Q: What does r2SCAN give for In2Al2As3Sb (Cm)?
A: The hole effective mass (harmonic mean over directions) is 0.153 m0.

Q: What does r2SCAN give for ordered MgSe0.75Te0.25 (R3m, no. 160)?
A: The hole effective mass (harmonic mean over directions) is 0.535 m0.

Q: What does LDA give for CaCd3ZnTe5 (R3m, no. 160)?
A: The hole effective mass (harmonic mean over directions) is 0.314 m0.

Task: estimate the r2SCAN result for rock-salt CsF (Fm-3m) (+1.5% biaxial strain in the (001) plane).
Answer: hole effective mass (harmonic mean over directions) 1.936 m0, E_strain 1.546 meV per atom and average in-plane stress (tensile positive) 0.786 GPa

Task: estimate the r2SCAN result for Ca2Zn3CdSe2Te4 (C2) (remark: doubtful).
Answer: hole effective mass (harmonic mean over directions) 1.066 m0

Task: estimate the PBEsol result for Ba3Mg3AsP2H3 (R3, no. 146).
Answer: hole effective mass (harmonic mean over directions) 0.474 m0, G_Hill 29.17 GPa, Young's modulus (Voigt–Reuss–Hill average) 71.09 GPa, elastic stiffness coefficient c11 109.0 GPa and elastic stiffness coefficient c12 44.94 GPa

Task: estimate the mBEEF result for LaSeO3F (P-1, no. 2) (remark: doubtful).
Answer: hole effective mass (harmonic mean over directions) 2.868 m0

Task: estimate the HSE06 result for Pb2ClF5 (I4mm, no. 107).
Answer: hole effective mass (harmonic mean over directions) 0.765 m0

Task: estimate the MS2 result for Rb2LiAlF6 (P-3m1, no. 164) (remark: doubtful).
Answer: hole effective mass (harmonic mean over directions) 7.418 m0

Task: estimate the SG4 result for CsInTe2 (I-4m2, no. 119).
Answer: hole effective mass (harmonic mean over directions) 0.735 m0, G_Hill 12.14 GPa, Young's modulus (Voigt–Reuss–Hill average) 30.73 GPa, elastic stiffness coefficient c11 47.72 GPa and elastic stiffness coefficient c12 7.19 GPa

Q: What does r2SCAN give for Ca3MgPNI2 (Pm, no. 6) (remark: doubtful)?
A: The hole effective mass (harmonic mean over directions) is 0.740 m0.

Q: What does r2SCAN+D3(BJ) give for AsSeI (P2_1/m, no. 11) (remark: doubtful)?
A: The hole effective mass (harmonic mean over directions) is 0.758 m0.

Q: What does vdW-DF-cx give for Ba4SbBr5 (Immm, no. 71)?
A: The hole effective mass (harmonic mean over directions) is 0.569 m0.

Experiment gives Bi0.5Sb1.5Te3 (alloy, R-3m) a shear modulus of 21.1 GPa (initial sample before powdering, 4 mass% excess Te, ultrasonic), a Young's modulus of 40.1 GPa (polycrystal, mechanically alloyed, spark plasma sintered, nanoindentation) and a Poisson's ratio of 0.28 (polycrystal, hot pressed).
Q: What does r2SCAN+D3(BJ) give for BiSb3Te6 (Pm, no. 6)?
A: The hole effective mass (harmonic mean over directions) is 0.108 m0, the G_Hill is 19.30 GPa, the Young's modulus (Voigt–Reuss–Hill average) is 47.53 GPa and the Poisson's ratio (Voigt–Reuss–Hill average) is 0.231.

Q: What does PBEsol give for Li2SiSe3 (Cc, no. 9) (remark: doubtful)?
A: The hole effective mass (harmonic mean over directions) is 0.636 m0.

Task: estimate the HISS result for CsRb2MnO4 (I-4, no. 82) (remark: doubtful).
Answer: hole effective mass (harmonic mean over directions) 4.474 m0